First-principles data

Task: estimate the PBEsol result for the band of the Si-O stretch of OH bonded to Si (mixed with the bend of OH bonded to Si; motion of the slab's own bonds; the higher in wavenumber of 2 such; one mode per cell) at the reacting site after the step O-SiMe3* + MoO2Cl2 → O-MoO2Cl* + SiMe3Cl (earlier: SiMe3(NMe2) binds at O-H and loses NMe2 as HNMe2) on OH-terminated α-cristobalite SiO2(101) with 4.9 single Si-OH groups per nm² (1.6 nm² per periodic cell) (remark: the product may have lower forms).
Answer: average length of the stretching bonds 1.624 angstrom